Computed values

Cs3(HPO4)(H2PO4) (Cm) | r2SCAN | electron density of states mass: 0.46 m_e | effective density of conduction states at 300 K: 7.8e+18 per cm³ | distance to the next conduction band: 1.20 eV | hole mass: 26 m_e | hole density of states mass: 15 m_e | effective density of valence states at 300 K: 1.5e+21 per cm³
Sn2Au4Sr3 (No. 12) | r2SCAN | colour CIELAB (L*): 77 | colour CIELAB (a*): -1 | colour CIELAB (b*): 0.00 | colour CIELAB (C*): 1
SnZn2Pd4Mg (No. 123) | r2SCAN | reflectance (450 nm): 36 % | reflectance (550 nm): 52 % | reflectance (633 nm): 71 % | reflectance (650 nm): 75 %
InNi2Sc (No. 194) | r2SCAN | states at the Fermi level per eV per atom of its element (Sc 3d): 0.78 | states at the Fermi level per eV per atom of its element (Ni 3d): 0.60 | states at the Fermi level per eV per atom of its element (In 5s): 0.041 | states at the Fermi level per eV per atom of its element (In 5p): 0.67